First-principles data

Compound, Symmetry, Method, Enthalpy of formation [eV per atom]
Bi4ZnO9, #13, r2SCAN, -1.1
AlAsSe4, #15, r2SCAN+rVV10, -0.4
SrZnAsCl, R-3m, r2SCAN+rVV10, -1.6
La3NiPd, #11, r2SCAN, -0.4
Au3Ga, #44, r2SCAN, -0.1
RbBiIn2Br6, #146, r2SCAN+rVV10, -1.0
Y2Mn2Ga2C, #12, r2SCAN, -0.5
Hf4TiRh5, P4/mmm, r2SCAN, -0.8
Tl5NpO6, #12, r2SCAN, -1.5
LiBa4Tl3, #166, r2SCAN, -0.4
MnGeF6, #14, r2SCAN+U, -2.8
Am5CmN6, #12, r2SCAN, -1.3
NaOsAsO6, #5, r2SCAN, -1.3
MnIn2F5, #60, r2SCAN+U, -2.4
RbAcZnTe3, #11, r2SCAN+rVV10, -1.3
FeV3O8, #5, r2SCAN+U, -2.2